* amorphous ternary oxide containing indium and zinc in a mole ratio of 1 to 2, O atom (bonded to 1 In and 3 Zn; 2.45 Å from the defect) at an O vacancy holding two H (charge +2; as one H on metal and a hydroxyl; the missing O was bonded to 1 In and 3 Zn; nearest metals Zn at 1.7 Å, In at 1.9 Å, Zn at 2.2 Å, Zn at 2.7 Å and In at 3.3 Å): HSE06 on r²SCAN geometries (remark: such values missed their lab check; a learned potential made the glass) quadrupole coupling C_Q of ¹⁷O -3.09 MHz
* CH2CH2I on Mo(110) with 1.8 preadsorbed CH2CHCHCH2 per nm², slab cell with a surface area of 1.12 nm²: rev-vdW-DF2 (remark: an adsorbed state may be short-lived; the layer has a lower arrangement that the search missed) shortest bond from adsorbate C to surface Mo 2.31 Å, shortest bond from adsorbate H to surface Mo 2.15 Å, shortest bond from adsorbate I to surface Mo 2.80 Å, longest C-H bond length within the adsorbate 1.13 Å, C-C bond length within the adsorbate 1.48 Å, C-I bond length within the adsorbate 2.35 Å
* the reactant complex of the gas-phase protolysis Al(CH3)F2 + HF → AlF3 + CH4, singlet: ωB97M-V//ωB97X-D3(BJ) (remark: not checked against measurements) enthalpy at 298 K relative to the separated reactants -54.2 kJ/mol
* aqueous conversion of [Si(C9H6NO)(OH)4]⁻ (trigonal bipyramidal, singlet, ligand bound by 1 phenolic O) to [SiO(C9H6NO)(OH)2]⁻ (tetrahedral, singlet, ligand bound by 1 phenolic O), balanced by liquid water; ligand, in any protonation state: 8-hydroxyquinolinate: LC-ωPBE-D3(BJ)/SMD//B3LYP-D4 with no outer waters (remark: not checked against measurements) standard Gibbs energy change at 25 °C -4.9 kJ/mol
* wurtzite AlN (P63mc), Ge on Al's site next to Zr on Al's site, charge +1, spin 1/2, about Cs symmetry, nucleus: Al with 4 N at 1.85 to 1.90 Å, 3.2 Å from the atom with the most spin, mean of 2 alike: HSE06 (remark: this charge is never the stable one) net spin on the atom (in its Voronoi cell) 0.005 electrons, net s spin on the atom (in its PAW sphere) 0.001 electrons, net p spin on the atom (in its PAW sphere) 0.002 electrons
* monoclinic HfO2 (P2_1/c, No. 14), Ir_Hf, charge 0, spin 1/2, about C1 symmetry, nucleus: Ir with 6 O at 1.94 to 2.13 Å, part of the defect and with the most spin: DD-PBE0 on HSE06 geometries (remark: transition-metal guests' couplings missed their lab check; the orbital term is left out, and may be large; the isotropic part lacks core polarization) axial ¹⁹³Ir hyperfine coupling b (A∥ = a + 2b) -19.9 MHz
* Cl/Si0.5Ge0.5(100)-(2×1) with two Cl per dimer, one on each atom, Si atom (in SiH3; bonded to 3 H, and to Ge of the surface) of reacted Si2H6 (split into ClH3Si (with Cl from the slab, with no bond to the surface) and SiH3 (on Ge)), adsorbed at a surface density of 0.82 × 10¹⁴ per cm²: HSE06 ΔSCF on r²SCAN+rVV10 geometries (remark: its lab check passed, but had no case like this; one random arrangement of the alloy; other products may be lower) core-level Si 2p3/2 binding energy (from the vacuum level of the adsorbate-free surface, calibrated to one measured line) 105.58 eV, core-level Si 2p3/2 binding-energy shift (relative to the substrate's own line) 0.15 eV
* near-interface Ga vacancy, Al2SiO5 on (0001) GaN, 6.1 Å deep into the GaN at interface 1 (Ga-face (0001) GaN vs Al2SiO5), site with 4 N neighbours, Fermi energy at the GaN VBM, α-Ga as the Ga reservoir: r²SCAN (remark: one site in one model; a broken-symmetry spin state; not checked against measurements) formation energy (charge +1) 7.40 eV
* Al(C2H5)2* → Al(C2H5)* + C2H5* on Al-terminated NiAl(100): optB88-vdW//rev-vdW-DF2 (remark: the same calculation in rev-vdW-DF2 missed its lab check) activation barrier from the adsorbed reactant 0.07 eV
* InGaZnO4 (P2/m, No. 10), nearest-neighbor N_O–N_O pair, Ga and Zn ordered in rows, charge +1, spin 1/2, on the O site with 2 Ga and 2 Zn at a mean 1.99 Å and the O site with 2 Ga and 2 Zn at a mean 1.99 Å, about C2h symmetry, nucleus: N with 1 N at 1.39 Å, 1 Ga at 1.85 Å and 2 Zn at 2.27 to 2.29 Å, part of the defect and with the most spin, mean of 2 alike: r²SCAN on HSE06 geometries (remark: in a test radical the isotropic part was over 25% off the all-electron value) isotropic ¹⁴N hyperfine coupling a 28.2 MHz, axial ¹⁴N hyperfine coupling b (A∥ = a + 2b) 21.2 MHz
* W(110) (clean surface), Zr atom (bonded to 4 Cl, and to 4 W of the surface) of intact adsorbed ZrCl4, adsorbed at a surface density of 0.88 × 10¹⁴ per cm²: PBEsol ΔSCF on r²SCAN+rVV10 geometries (remark: not checked against measurements; partly dissociated, with a bond stretched by over 18%; less sure for a transition metal in a compound) core-level Zr 3d5/2 binding-energy shift (relative to Zr bonded to 4 Cl in gaseous ZrCl4, after adding the adsorbate-free surface's work function) -4.46 eV
* a-In–Ga–Zn–O with cation ratio In:Ga:Zn = 1:4:1, In atom (bonded to 5 O; 3.68 Å from the defect) at an O vacancy (charge +2; the missing O was bonded to 2 Ga and 1 Zn; nearest metals Ga at 1.9 Å, Zn at 2.1 Å, Ga at 2.6 Å, Ga at 3.4 Å and Ga at 3.4 Å): r²SCAN (remark: such values missed their lab check, which had only other elements; a learned potential made the glass; includes a lasting rearrangement of the glass) quadrupole coupling C_Q of ¹¹⁵In -74 MHz, field-gradient asymmetry η 0.49
* the reaction ZrCp2* → Zr(cyclo[CCHCHCHCH])(Cp)* + H* on Al-terminated D023-ZrAl3(110): harmonic transition-state theory on rev-vdW-DF2 (remark: this method missed its lab check on barriers) log10 of the forward rate constant in s⁻¹ (200 °C) 4.1, log10 of the forward rate constant in s⁻¹ (300 °C) 5.6, log10 of the forward rate constant in s⁻¹ (400 °C) 6.6
* amorphous ternary oxide containing indium and gallium in a mole ratio of 2 to 1, O atom (bonded to 3 In and 2 Ga; 3.36 Å from the defect) at an O vacancy (charge 0; the missing O was bonded to 2 In and 2 Ga; nearest metals Ga at 1.6 Å, Ga at 1.7 Å, In at 2.6 Å, In at 2.8 Å and Ga at 3.4 Å): LAK on r²SCAN geometries (remark: such values missed their lab check; a learned potential made the glass; includes a lasting rearrangement of the glass) quadrupole coupling C_Q of ¹⁷O 2.07 MHz
* beta-Si3N4 (P63/m), interstitial Ta, net spin 2 μB at charge +1 and 1 μB at charge 0: DD-r²SCAN (remark: such values missed their lab check) emission width at 0 K (electron capture at charge +1) 0.52 eV, emission width at 0 K (hole capture at charge 0) 0.56 eV
* monoclinic ZrO2 (P21/c), Nb on Zr's site next to Sr on Zr's site, charge -2, spin 1/2, about C1 symmetry, nucleus: Sr with 7 O at 2.29 to 2.48 Å, part of the defect, 3.34 Å from the atom with the most spin: r²SCAN on HSE06 geometries quadrupole coupling eQVzz/h of ⁸⁷Sr 42.5 MHz, net spin on the atom (in its Voronoi cell) 0.000 electrons